Simulation summary

c-In₂O₃, Al(In)–Al(In), charge +1, spin 1/2, on the In site with 6 O at a mean 2.18 Å and the In site with 6 O at a mean 2.19 Å, about C1 symmetry, nucleus: In with 6 O at 2.11 to 2.34 Å, 2.34 Å from the atom with the most spin
functional: PBEsol on HSE06 geometries
remark: the isotropic part lacks core polarization
indium-115 isotropic HFC constant: -57.5 MHz
b(¹¹⁵In) (A∥ = a + 2b): -0.59 MHz

HF attack on a Ga(OH)₂(H₂O)-SbH₂ cluster representing GaSb with Ga–Sb bond rupture in aqueous medium, extra explicit H2O: 3, etchant: 1 mol/L, path: alternative to lowest found, mechanism: metal binds incoming group first
functional: ωB97M-V/C-PCM//B3LYP-D4
remark: this method missed its lab check; the metal has fewer neighbors than in many solids, so may react far more easily than its film; the metal may hold too few waters; ωB97M-V's barriers on metals are below measured ones
effective activation Gibbs energy at 25 °C (maximum rise above the lowest preceding minimum, reactants included): 123.1 kJ mol⁻¹